Calculated properties

| Compound | Symmetry | System | Functional | Remark | Result |
|---|---|---|---|---|---|
| gas-phase dissociative ionization e⁻ + InMe2(dmp) → InMe2⁺ + dmp + 2 e⁻ | - | dmp: 3-dimethylaminopropyl | ωB97M-V//ωB97X-D3(BJ) | not checked against measurements | 0 K thermochemical threshold energy 9.10 eV |
| InGaZnO4 | P2/m | Mg on Zn's site next to interstitial H, Ga and Zn ordered in rows, charge +1, atom: Mg with 5 O at 1.94 to 2.16 Å, part of the defect | DFT (r2SCAN) | - | QTAIM atomic charge of Mg in the ground state 1.67 e |
| isolated Ca⁰–W⁰ atom pair | - | lowest potential curve found, separated-atom asymptote set to zero | scalar-relativistic Hartree-Fock | not checked against measurements | pair potential V(r) at r = 0.3 Å 8439.8 eV; pair potential V(r) at r = 0.35 Å 5636.1 eV; pair potential V(r) at r = 0.4 Å 3870.8 eV; pair potential V(r) at r = 0.45 Å 2708.6 eV; pair potential V(r) at r = 0.5 Å 1942.6 eV; pair potential V(r) at r = 0.6 Å 1073.1 eV |
| gaseous Ru(allyl)(CO)2⁺ | - | singlet, cation of: (allyl)dicarbonylruthenium | ωB97X-D3(BJ) | - | shortest centre–ligand Ru–C bond distance 1.837 Å; largest Ru–C separation between centre and ligand 2.221 Å; C-Ru-C bond angle 89 deg; smallest C-Ru-allyl angle 99 degrees; largest C-Ru-allyl angle 136 degrees |
| gaseous PtMe | - | name: methylplatinum | CCSD(T)//ωB97X-D3(BJ) | not checked against measurements; lacks the spin-orbit correction | adiabatic ionisation potential (AIP) 8.79 eV |
| amorphous In-Ga-Zn-O (In:Ga:Zn = 10:1:1) | - | O atom (bonded to 3 In and 1 Ga; 3.35 Å from the defect) at an O vacancy holding two H (charge +2; as one H on metal and a hydroxyl; the missing O was bonded to 3 In and 1 Zn; nearest metals In at 1.9 Å, In at 2.3 Å, Zn at 2.6 Å, In at 2.8 Å and In at 3.4 Å) | DFT (r2SCAN) | not checked against measurements; a learned potential made the glass; without the cell's charged background, about 0.2 eV higher per unit of positive charge; with the core hole its sign may differ | initial-state O 1s core-level binding energy shift relative to the O average in the defect-free film -0.12 eV; O 1s binding energy shift without final-state effects, relative to the same atom in the absence of the defect 0.16 eV |
| B1-phase AlN with Er occupying 33.3% of cation sites | - | stress-free, Al32Er16N48 SQS supercell, one configuration | HSE06 on r2SCAN+rVV10 geometries | this method missed its lab check; 4f levels left out | calculated bandgap (counting any defect levels) 2.81 eV |
| beta-Si3N4 | - | silver interstitial, in the most stable geometry along its diffusion pathway | DFT (r2SCAN) | not checked against measurements | V_rel (q = 0) 5.1 Å^3 |
| dissociative (e,2e) reaction of gas-phase SF3Br leading to neutral SF2Br and the F⁺ ion | - | - | ωB97M-V//ωB97X-D3(BJ) | not checked against measurements | 0 K thermochemical threshold energy 21.18 eV |
| Si3Ge in the P-4m2 structure with 2.08% substitution of Ge by Sn (2.5×10²⁰ cm⁻³) | - | ordered-alloy model without spin-orbit coupling, periodic arrangement of neutral dopant atoms, undoped bulk r2SCAN cell dimensions | LAK on r2SCAN geometries | not checked against measurements | number of free charge carriers in the host bands per impurity atom 0.00 |
| isolated Nb⁰–Os⁰ atom pair | - | lowest potential curve found, separated-atom asymptote set to zero | scalar-relativistic MP2 | not checked against measurements; lacks spin-orbit coupling, which matters here | pair potential V(r) at r = 1.1 Å 129.4 eV; pair potential V(r) at r = 1.2 Å 74.52 eV; pair potential V(r) at r = 1.3 Å 40.62 eV |
| polar orthorhombic (Pca21) ZrO2 with La on 6.25% of the cation sites and Ta on 6.25% of the cation sites | - | stress-free, one quasi-random Zr28La2Ta2O64 cell, uniform polarization reversal with oxygen crossing the cation planes, through Pbcm | DFT (PBEsol) | the same calculation in r2SCAN+rVV10 missed its lab check; real films switch at far lower fields | E_c,int from the path's maximum slope, forward direction 14.5 MV/cm; intrinsic coercive field from max. dE/dP along the path, backward switching 14.3 MV/cm |
| Mo/N-terminated β-Mo2N(001) with adsorbed Mo(OH)Cl4 | - | - | rev-vdW-DF2 | - | Bader charge on the adsorbate (net) -1.35 e; ΔΦ upon adsorption (1 adsorbate per 1.08 nm²) 1.20 eV; wavenumber of the stiffest harmonic adsorbate mode 3616 1/cm |
| clean a-HfO2 | - | ligand transfer O* + TiF4 → O-TiF3* + F*, which hands F to a top Hf atom (originally bonded to 5 O), surface area of 1.19 nm² per cell | RPBE//r2SCAN+rVV10 | not checked against measurements; a higher saddle may lie on the way; a ligand has nearly transferred in the adsorbed state; one patch of a glass that a learned potential made | ΔE‡ relative to the adsorbed state 0.83 eV |
| wz-CoO(0001) with 5.7 bridging OH nm⁻², as a model of the native oxide on cobalt | - | reaction Ru(EtCp)2 → C14H17Ru* + H* (by C-H scission, and then H2O leaves to the gas; Ru(EtCp)2 = bis(ethylcyclopentadienyl)ruthenium) at a full inhibitor layer of acetylacetone (enol) (bound by Hacac + OH* → C5H7O2* + H2O; 2.8 per nm²), less one molecule per cell,, 1.40 nm² supercell, gas pressure 10 Pa | transition-state theory on HSE06-D3(BJ)//r2SCAN+rVV10 | not checked against measurements; an unconfirmed saddle; with estimated vibrations | Arrhenius activation energy for reaction from the adsorbed state (250 °C) 1.20 eV; base-10 logarithm of the unimolecular rate constant from the adsorbed state in s⁻¹ at 250 °C 1.3; common logarithm of the rate coefficient for the reverse process (per second) at 250 °C 12.3; log10 of the fraction of impinging molecules that react at 250 °C -12.1 |
| monoclinic ZrO2 | P21/c | C on O's site next to C on O's site, charge -2, on the O site with 4 Zr at 2.15 to 2.27 Å and the O site with 3 Zr at 2.05 to 2.16 Å | DFT (r2SCAN) | - | QTAIM charge of a single O atom 3.6 Å away from the defect centre -1.31 e; QTAIM charge of a single O atom 4.6 Å away from the defect centre -1.31 e; QTAIM charge of a single O atom 5.2 Å away from the defect centre -1.35 e; QTAIM charge of a single O atom 5.3 Å away from the defect centre -1.35 e |